r2SCAN+rVV10 predicts that the potassium lithium strontium telluride K5Li2Sr2Te3 (#164) has a shear modulus G of 4 GPa and an E of 11 GPa.
r2SCAN meta-GGA predicts that YSbO4 (#15) has a bulk modulus B0 of 152 GPa.
r2SCAN+U gives Mg4NiO5 (P63/mmc) (temperature: 300) a relative weight of four-phonon processes in the scattering of heat-conducting phonons at 300 K (r2SCAN+U Boltzmann transport) of 7.2 %, a phonon mean free path at 50% cumulative lattice thermal conductivity at 300 K (BTE, r2SCAN+U) of 15.5 nm and a gain in phonon thermal conductivity at 300 K with a single isotope per element (r2SCAN with a Hubbard U) of 8.6 %.
r2SCAN+D4 gives TeO2 (P212121) (remark: with a line 75% as strong at 423 cm⁻¹) a dominant Raman peak position (shifts > 50 cm⁻¹) of 676 1/cm.
Boltzmann equation in PET-MAD, on a structure that the potential relaxed and DFT didn't gives Tl4Al3Si3O12Cl (#218) (temperature: 300) a directionally averaged lattice contribution to the thermal conductivity at 300 K (MLFF + BTE) of 1.59 W m⁻¹ K⁻¹, a phonon thermal conductivity in the direction of highest conductivity at 300 K from Boltzmann transport calculations with an ML potential of 1.59 W m⁻¹ K⁻¹, a phonon thermal conductivity κph in the direction where it is lowest, from the Boltzmann equation with an ML potential at 300 K of 1.59 W m⁻¹ K⁻¹, a κL,max/κL,min at 300 K (MLIP, BTE) of 1.00, an average isotopically pure lattice thermal conductivity at 300 K (BTE, machine-learning potential) of 1.59 W m⁻¹ K⁻¹ and a phonon ⟨Γ/ω⟩ at 300 K (MLIP, BTE) of 3.23 %.
r2SCAN with the coupling to phonons predicts that the hafnium beryllium carbide Hf3Be4C5 (#166) has a linear specific heat coefficient at the r2SCAN level of 2.71 mJ/(mol K²).
r2SCAN meta-GGA predicts that ScRu2Ge2 (Pbcm) has a largest atomic magnetic moment of 0.78 μB, a μ_0M_s of 0.00 T, an abs((N_↑ − N_↓)/(N_↑ + N_↓)) at EF of 0.00 % and an energy of the lowest non-ferromagnetic order relative to the ferromagnetic state of -5 meV per magnetic atom.
r2SCAN meta-GGA predicts that Sr2Pt2Au intermetallic (#64) has an atomic volume of 23.9 A^3/atom.
r2SCAN with independent particles and HSE06's gap, where absorption reaches 1 per μm predicts that GaAsHI (#156) has a photon energy at α = 1 × 10⁴ cm⁻¹ of 1.25 eV.
r2SCAN meta-GGA gives the bismuth zinc oxide Bi2ZnO6 (#136) an atomic volume of 12.8 A^3/atom.
r2SCAN+U gives the zinc manganese molybdenum oxide ZnMnMo3O8 (#186) a formation energy of -1.89 eV per atom.
DFT (PBEsol) gives Ti4Ir3 intermetallic (#12) an atomic volume of 14.8 A^3/atom.
r2SCAN meta-GGA predicts that the zinc beryllium sulfide ZnBe2S3 (#44) (temperature: 300) has a r2SCAN-BTE phonon thermal conductivity at 300 K, maximised over all directions of 34.50 W m⁻¹ K⁻¹, a direction-averaged phonon thermal conductivity of the isotopically pure crystal at 300 K from the Boltzmann transport equation with r2SCAN of 30.58 W m⁻¹ K⁻¹, a four-phonon scattering fraction for heat-carrying modes at 300 K from the Boltzmann transport equation with r2SCAN of 5.3 %, a phonon MFP at 50% of cumulative κL at 300 K from the Boltzmann transport equation with r2SCAN of 374.1 nm, an a-axis lattice thermal conductivity at 300 K (r2SCAN, phonon BTE) of 26.91 W m⁻¹ K⁻¹ and a b-axis κl at T = 300 K obtained by solving the BTE with the r²SCAN functional of 34.50 W m⁻¹ K⁻¹.
r2SCAN+rVV10 predicts that Ca5Y2Te7 (I4/mmm) has a formation energy of -1.81 eV per atom.
linear response in r2SCAN predicts that Ti3Ru2RhSiP2 (Amm2) (spin-orbit: if heavy) has an electron-phonon coupling constant λ of 0.66.
r2SCAN+rVV10 predicts that the (211) face of Sn4Bi3 intermetallic (#220) has a γ_surf of 0.49 J/m2.